Calculated properties

When trigonal H₈TiN₂F₆ (P3̄m1) is calculated with r²SCAN+D3(BJ), the median energy of optical transitions is 12.11 eV.
We ran DFT (r2SCAN) on tetragonal CsGeBr₃ (P4/mmm) and found that its median energy of optical transitions is 3.516 eV.
When cubic Li₃N (Pm3̄m) is calculated with mTASK, the median energy of optical transitions is 4.599 eV.
When monoclinic SeOCl₂ (P2₁/m) (at 1 GPa) is calculated with r²SCAN+D3(BJ), the median energy of optical transitions is 6.016 eV.
We ran hybrid DFT (HSE06) on monoclinic InLuGe₂O₇ (C2/m) (on the lattice of InScGe2O7) and found that its median energy of optical transitions is 11.81 eV.
We ran r²SCAN+rVV10 on orthorhombic HfSi₃C₄ (Amm2) (Amm2 order) and found that its median energy of optical transitions is 5.932 eV.
When chalcopyrite CuBSe₂ (-3% biaxial strain in the (001) plane) is calculated with SOGGA11, the median energy of optical transitions is 4.376 eV, the strain energy is 12.90 meV per atom and the average in-plane stress (tensile positive) is -4.164 GPa.
When monoclinic PbSnMgTe₃ (C2) is calculated with M11, the median energy of optical transitions is 7.119 eV.
When SrCa4MgS6 (C2/m) is calculated with MS-PBEl, the median energy of optical transitions is 7.058 eV.
When trigonal PbMg₂Cl₆ (P3̄1m) is calculated with BEEF-vdW, the median energy of optical transitions is 9.010 eV.
When CuCNSe (P63mc) (on the lattice of CuCNS) is calculated with DFT (r2SCAN), the median energy of optical transitions is 5.431 eV.
We ran DFT (r2SCAN) on CuAu-ordered CuInS₂ (P4̄m2) (-1.6% biaxial strain in the (001) plane) and found that its median energy of optical transitions is 4.655 eV, its strain energy is 3.085 meV per atom and its average in-plane stress (tensile positive) is -1.360 GPa.
We ran rev-vdW-DF2 on monoclinic SiH₄ (C2/c) (at 2 GPa) and found that its median energy of optical transitions is 8.127 eV.
We ran DFT (PBEsol) on Mg2HgZnS4 (Cm) (+1.5% biaxial strain in the (010) plane) and found that its median energy of optical transitions is 5.707 eV, its strain energy is 2.923 meV per atom and its average in-plane stress (tensile positive) is 1.504 GPa.
We ran DFT (r2SCAN) on AlHf2NbO8 (I-4m2) (-0.8% biaxial strain in the (001) plane) and found that its median energy of optical transitions is 8.721 eV, its strain energy is 2.058 meV per atom and its average in-plane stress (tensile positive) is -3.182 GPa.
When Sb2O3 (P63mc) (at 12 GPa) is calculated with mBEEF, the median energy of optical transitions is 4.915 eV.